First-principles data

Q: What does Tersoff (force field) give for R8 elemental silicon?
A: The transverse speed of sound in a polycrystal is 3.954 km/s and the elastic Debye temperature is 500.5 K.
Experimentally, Si (Fd-3m) has a transverse speed of sound of 5.34 km/s. Experimentally, Si (phase not stated) has a Debye temperature of 645 K (low temperature limit).